MgSc3In [Cmcm], (110) surface, 9.1 Å film; BEEF-vdW; work function Φ: 3.49 eV
TaGa2Al, (100) film, about 11 Å thick ({110} on the underlying tetragonal axes), with Sn for the outermost Al; N12; work function Φ: 4.18 eV
Au1 Ca1 Pt1 Sr1, (110)-oriented film, thickness ~8 Å, Cu replacing the outermost Au atoms; r2SCAN (remark: doubtful: the k-mesh, or the interpolation on it, may be too coarse); work function Φ: 2.74 eV
Se1 Te3 W2, Sb_Te (site 1 of 3) in a sheet, 1 of 18 replaced; r2SCAN+rVV10 (remark: doubtful); work function Φ: 4.84 eV
YFe2BSi [I4mm], (100) surface, 7.4 Å film; HISS; work function Φ: 3.62 eV
La3Ni7Cu2 [C2/m], (100) surface, 12.3 Å film; HSE06; work function Φ: 3.28 eV
Cu2 Ru1 Ta1 [I4/mmm], (100)-oriented surface, 7.3 Å thick; r2SCAN; work function Φ: 4.60 eV
Bi2 Co1 Hf4 [I4/mcm], (100)-oriented surface, 10.9 Å thick; HSE06; work function Φ: 4.30 eV
Ba1 La3 [P4/mmm], (110)-oriented surface, 13.1 Å thick; HSE06; work function Φ: 2.49 eV
Ir6 Nb1 Ti5 [Immm], (010)-oriented surface, 10.5 Å thick; r2SCAN+SOC; work function Φ: 4.45 eV
Si3C [Cmcm], (001) surface, 10.0 Å film; PBEsol; work function Φ: 4.79 eV
Cu2 Si2 Zr1 [I4/mmm], (100)-oriented surface, 7.4 Å thick; r2SCAN; work function Φ: 4.67 eV
Pd1 V4 [Fmmm], (010)-oriented surface, 4.2 Å thick; vdW-DF; work function Φ: 4.28 eV
Nb3 Se2, V_Se[0] in a sheet, calculated in a cell of 45 atoms; LDA; work function Φ: 4.25 eV
F1 La1 P1 Rh1 [P4/nmm], (100)-oriented surface, 5.8 Å thick; r2SCAN+SOC; work function Φ: 3.50 eV
ErSnGe [Cmcm], (001) surface, 4.0 Å film; PBEsol; work function Φ: 3.74 eV
Au1 Mg1 Sb1 [F-43m], (110)-oriented surface, 6.8 Å thick; PBEsol; work function Φ: 4.37 eV
C4 Nb1 Ta2 W1 [P4mm], (110)-oriented surface, 11.1 Å thick; HSEsol; work function Φ: 3.88 eV
Bi1 Ga1 Sn1, (110)-oriented film, thickness ~12 Å, Al replacing the outermost Ga atoms; vdW-DF; work function Φ: 3.90 eV
Ag2 Au1 Sn1 [I-4m2], (100)-oriented surface, 6.5 Å thick; r2SCAN; work function Φ: 4.31 eV
Hf1 S6 Zr2, Sb_Hf in a sheet, 1 of 4 replaced; LDA (remark: doubtful); work function Φ: 6.44 eV
Bi6 La1 Y5 [C2/m], (010)-oriented surface, 20.0 Å thick; r2SCAN; work function Φ: 3.91 eV
Hf1 N5 Nb4 [I4/m], (100)-oriented surface, 7.0 Å thick; EV93; work function Φ: 2.62 eV
Si1 Te1, Ga_Si in a sheet, 1 of 18 replaced; PBEsol (remark: doubtful); work function Φ: 4.46 eV
Sb3 Se4, atomically thin sheet; OFR2; work function Φ: 4.48 eV
Ga1 Ti2 [Cmcm], (001)-oriented surface, 6.8 Å thick; LDA; work function Φ: 4.39 eV
Cu1 Ni1 Te1 [F-43m], (110)-oriented surface, 6.1 Å thick; r2SCAN; work function Φ: 4.84 eV
FePd5, (010) film, about 11 Å thick, with Pt for the outermost Pd; HSE06; work function Φ: 5.37 eV
Hf1 Pt2 Sc1 Sr1 [I-4m2], (100)-oriented surface, 9.1 Å thick; r2SCAN+SOC; work function Φ: 3.43 eV
Li2NbF6 [P-31m], (10-10) surface, 4.3 Å film; r2SCAN (remark: doubtful: a missing or small moment may come from starting with too little spin, or none); work function Φ: 2.71 eV
In1 Rh4 Se8 [F-43m], (001)-oriented surface, 10.5 Å thick; BEEF-vdW; work function Φ: 5.47 eV
Au2 Nb2 V1 [I4/mmm], (001)-oriented surface, 22.8 Å thick; PBEsol; work function Φ: 4.91 eV